With PBEsol+D3(BJ), we obtain for BeAg2SnS4 in I-4 a theoretical band gap of 0.96 eV. With DFT (LDA), we obtain for the Mg5Zr4 (100) surface in #139 (9.8 Å thin film) (remark: doubtful: it includes the strain energy of another functional's geometry) a surface energy of 1.14 J/m². With optB88-vdW, we obtain for Ti4CuGa5 in #83 a theoretical band gap of 0.00 eV. With PET-OMat-S (machine-learned potential), we obtain for Y4IrAg3 in #123 a lowest optical phonon at the zone centre (negative if imaginary) of 46.10 cm⁻¹.